Computed values

crystal	case	theory	theoretical bandgap [eV]
gahnite (ZnAl₂O₄)	uniaxially strained by +1.5% along [111]	DFT-PBEsol	3.81